compound, space group, case, functional, remark, result, lab value
LaYAl6, P-6m2, "(11-20) surface, 6.4 Å film", DFT (r2SCAN), doubtful: it includes the strain energy of another functional's geometry, surface energy σ 1.3 J m⁻², -
ordered Hf₀.₅Ti₁.₅N, Amm2, -, DFT (r2SCAN), -, N(E) within ~0.4 eV of EF 0.459 states/eV per atom, -
MgZn2-type HfAl₂, -, -, DFT (PBEsol), -, volume 17 Å³ per atom, -
alpha-Na₂MoO₄, -, -, DFT (r2SCAN), doubtful: it includes the strain energy of another functional's geometry, ΔHf -2.3 eV atom⁻¹, formation enthalpy -364 kcal/mol (298 K)
NbWTi2O8, Cm, "neutral W-on-Ti antisite (site 1 of 2), 36-atom cell, from the pure elements", DFT (PBEsol), -, energy of formation 4.1 eV, -
alpha-quartz GeO₂, P3₂21, "neutral F in an interstitial position, cell size N_atoms = 27", DFT (LDA), -, computed largest gap near EF 2.208 eV; computed E_gap (HOMO-LUMO) 0.664 eV, "undoped GeO2 (hexagonal, quartz type, P3121): band gap 6.6 eV"
Ti6GaAlC2, P4/mmm, "Mg substituting for Ti (site 3 of 3), 16.7% Mg", r²SCAN+rVV10, -, N(E) within ~0.4 eV of EF 0.642 states/eV per atom, -
ordered Sn₀.₂₅Si₀.₂₅Ge₀.₅O₂, P1̄, -, TPSS, doubtful: it includes the strain energy of another functional's geometry, ΔH_mix relative to SnGeO₄ (P21/c) and SiGeO₄ (P21/c) 36.72 meV per atom, -
ordered Sn₀.₇₅Ge₀.₂₅O₂, Cmmm, "Sb on the Sn site (site 1 of 2), 1 of 6 replaced", DFT (PBEsol), -, unit cell dimension a 6.660 Å; b 6.656 Å; lattice parameter c 6.320 Å; ⟨d⟩ from the doped site to its 6 NNs 2.053 Å; atomic volume change ΔΩ/Ω0 1.649 %, -
In2AlP3, I-4m2, "(100) surface, 8.1 Å film", DFT (PBEsol), -, mean nearest-neighbour (NN) spacing 2.438 Å; distance between the top and bottom atomic planes of the slab 6.614 Å; minimum nearest-neighbour distance 2.340 Å, -
PbBr₂, Cmce, "ultrathin sheet, 2L", r²SCAN+rVV10, -, E_vac − E_VBM 7.2 eV, -
B2AsSb, R3m, "(11-20) surface, 8.9 Å film", DFT (LDA), -, E_vac − E_VBM 5.1 eV, -
Na₄SnS₄(001) slab, P4̄2₁c, 6.9 Å slab, DFT (PBE), -, computed minimum direct band gap 2.220 eV, -
Si₃C₂, R3m, "B on the C site (site 4 of 4), dopant: B, 6.25%", DFT (LDA), -, N(E) within ~0.4 eV of EF 0.168 states/eV per atom, -
YRu₂Si₂(100) slab, I4/mmm, 8.3 Å slab, DFT (PBEsol), -, surface energy σ 2.5 J m⁻², -
BiSb₃Se₃Te₃, Cm, "ultrathin sheet, 1L nanosheet", HSE06@PBE, doubtful, E_vac − E_VBM 5.7 eV, -
CaZn₂Sb₂, -, "(101̄1)-oriented slab, roughly 14 Å in thickness, outermost Zn sites occupied by Sn", hybrid DFT (HSE06), -, E_vac − E_VBM 4.0 eV, -
hexagonal BaVS₃, P6₃/mmc, -, DFT (PBE), -, N(E) within ~0.4 eV of EF 0.561 states/eV per atom; spin polarisation in the vicinity of the Fermi level 69.85 %; maximum spin magnetic moment on a single atom 0.858 μB, -
WAl₅, P6₃22, "neutral W vacancy defect, 36-atom simulation cell, Al-rich chemical potentials", DFT (PBEsol), -, energy of formation 1.7 eV, -
TiMnO₃-II, -, "neutral Ti vacancy defect, 40-atom cell, chemical potentials of the pure elements", DFT (PBEsol), -, energy of formation 5.3 eV, -
Ga₂AlPAs₂, I4̄m2, "neutral As on the P site, 30-atom cell, chemical potentials of the pure elements", PBEsol+D3, -, energy of formation 0.1 eV, -
hcp Ir, -, "neutral Ir self-interstitial, 36-atom cell, chemical potentials of the pure elements", DFT (PBEsol), -, energy of formation 10.2 eV, -
Pt2Si, I4/mmm, "(100) surface, 9.8 Å film", DFT (PBEsol), -, mean nearest-neighbour (NN) spacing 2.437 Å; distance between the top and bottom atomic planes of the slab 7.996 Å; minimum nearest-neighbour distance 2.406 Å, -
Fe₂CoNi, P4/mmm, -, DFT (PBE), -, ΔHf 0.0 eV atom⁻¹, -